Calculated properties

CaPt2In7 (I4/mmm), (001) surface | r2SCAN+rVV10 | specific surface energy 0.8 J/m^2
FePd4Pt5 (Cmmm) | r2SCAN | bulk elastic modulus 221 GPa
YZr5N6 (P-3m1) | r2SCAN | calculated band gap 0.0 eV
LaAuTe2 (P3m1), no spin | r2SCAN | formation energy per atom -1.1 eV per atom
β-manganese(IV) oxide (P4_2/mnm) | r2SCAN | D_calc 5.25 g cm⁻³ | signed distance to the hull of all other phases (positive above) -98 meV/atom | cohesive energy of the solid 4.98 eV per atom; vs measured: density = 5.026 g/cm³ (pyrolusite, given as specific gravity), cohesive energy = 4.4716 eV per atom (tetragonal, 0 K)
Zr8Bi (Cmcm) | r2SCAN | formation energy per atom -0.1 eV per atom
Li2MgBr4 (Cmmm) | r2SCAN+rVV10 | formation energy per atom -1.7 eV per atom
Sr2OF2 (P-3m1) | r2SCAN | magnetic moment 0.0 Bohr magnetons per atom